formula  symmetry  theory  volume per atom [Å³/atom]
ThNa2F6  P321  PBEsol  13.2
ordered Hf0.5Ti0.5Zr4In  C2/m  PBEsol  21.4